First-principles data

Formula & System & Theory & Remark & Result \\
\hline
monoclinic Ga$_{2}$O$_{3}$ & vacancy-Si pair (v$_{\mathrm{Ga}}$–Si$_{\mathrm{Ga}}$), in its lowest form at each charge & DFT-r2SCAN & not checked against measurements & ΔV$_{rel}$ (q = -2, E$_{F}$ = E$_{V}$) -4.5 Å3; relaxation volume in charge state -2 with the Fermi level at the conduction band minimum -18.9 Å3; biaxial strain coefficient of the formation energy ((001) plane, tensile strain positive) in charge state -2, Fermi energy at the valence-band maximum 179 meV/%; linear coefficient of E$_{f}$(ε) for uniaxial stress in the [100] direction, ε > 0 in tension, charge state -2, ε$_{F}$ at the VBM -89 meV/% \\
clean RuAl(110) & Cl atom (bonded to Al and 2 Ru of the surface) of adsorbed atomic Cl, coverage 1.00 per nm² & r²SCAN+rVV10 & - & Cl(adsorbate)-Al(surface) bond distance 2.42 angstrom; minimum Cl–Ru bond distance to the substrate 2.47 angstrom; longest adsorbate–surface Cl–Ru bond 2.48 angstrom; Δz above the uppermost heavy atom of the adsorbate-free surface 1.9 angstrom \\